Calculated properties

Calculations on Ga migration by the vacancy mechanism in Hf in P63/mmc (on Hf's site, paired with a vacancy of Hf) with optB86b-vdW on r²SCAN geometries (remark: not checked against measurements) yield a migration barrier (within the (001) plane) of 0.80 eV, a upper bound on the migration barrier (in all three dimensions) of 0.90 eV, a top of the highest hop in which the guest moves (above the lowest guest-vacancy pair) of 0.74 eV and a solute-vacancy binding energy (positive if they attract) of 0.04 eV.
Calculations on in-plane migration of the substitutional Ge plus Al-site vacancy pair along the Σ3 (111)[1-10] symmetric tilt boundary of IrAl with the CsCl structure with RPBE (remark: not checked against measurements) yield a migration barrier (along [1-10]) of 1.17 eV, a migration barrier (along [11-2]) of 1.17 eV, a migration barrier in the easiest direction minus the bulk's of -1.13 eV and a migration barrier in the easiest direction minus the bulk's, plus the segregation energy of -0.68 eV.